Simulation summary

formula  symmetry  system  method  remark  result
rock-salt LiCl  Fm-3m  +1.6% biaxial strain in the (110) plane  GGA-PBEsol  doubtful  harmonic average of the effective mass of holes over crystal directions 1.105 m0
GaAlP2  P3m1  -2.4% biaxial strain in the (11-20) plane  DFT-LDA  -  harmonic average of the effective mass of holes over crystal directions 0.330 m0; strain-induced change in total energy 13.55 meV/atom; mean biaxial stress (tension positive) -4.585 GPa
rhombohedral Tl₃AsS₃  R3m  under 0.5 GPa  GGA-PBE  doubtful  harmonic average of the effective mass of holes over crystal directions 0.478 m0
trigonal AlB₅N₄P₂  P3m1  -  DFT-LDA  -  harmonic average of the effective mass of holes over crystal directions 0.487 m0
orthorhombic ZrPbO₃  Amm2  +2% strain along the [010] axis, no transverse cell relaxation  GGA-PBEsol  -  harmonic average of the effective mass of holes over crystal directions 0.587 m0
Sc2TaBiO8  I-4  -  GGA-PBEsol  -  harmonic average of the effective mass of holes over crystal directions 1.776 m0
monoclinic ordered ZrS₀.₂₅Se₁.₇₅  C2  -  TPSS  doubtful  harmonic average of the effective mass of holes over crystal directions 2.732 m0
orthorhombic Ti₃SrBa₂O₉  Amm2  (001) plane strained biaxially by -1.5%  mBJ  doubtful  harmonic average of the effective mass of holes over crystal directions 1.481 m0
HfZrSn2S8  P3m1  +0.8% biaxial strain in the (0001) plane  DFT-LDA  -  harmonic average of the effective mass of holes over crystal directions 0.749 m0; strain-induced change in total energy 1.199 meV/atom; mean biaxial stress (tension positive) 1.290 GPa
tetragonal WSe₃  P4/ncc  (001) plane strained biaxially by -1.5%  r2SCAN+D3(BJ)  -  harmonic average of the effective mass of holes over crystal directions 1.237 m0; strain-induced change in total energy 6.190 meV/atom; mean biaxial stress (tension positive) -2.294 GPa
tetragonal InPS₄  I4̄  under 2 GPa  PBEsol+D3(BJ)  -  harmonic average of the effective mass of holes over crystal directions 0.773 m0
Mg2SbI  R3m  -  PBE+D3(BJ)  -  harmonic average of the effective mass of holes over crystal directions 0.287 m0; polycrystalline shear modulus in the Voigt-Reuss-Hill approximation 8.79 GPa; VRH Young's modulus 23.34 GPa; elastic stiffness c11 50.17 GPa; elastic stiffness c12 30.07 GPa
Mo2SSe3  -  sheet  GLLB-SC  -  harmonic average of the effective mass of holes over crystal directions 0.595 m0
orthorhombic TiBaO₃  Amm2  uniaxial strain ∥ [010]: +3%  PBEsol+U  -  harmonic average of the effective mass of holes over crystal directions 1.245 m0
CaBaO4  P21/c  -  PBEsol+D3  doubtful  harmonic average of the effective mass of holes over crystal directions 1.118 m0
tetragonal ScAsO₄  I4̄  -  GGA-PBE  doubtful  harmonic average of the effective mass of holes over crystal directions 3.212 m0